Computed values

VReO6 (P1) | r²SCANh | formation energy -1.95 eV/atom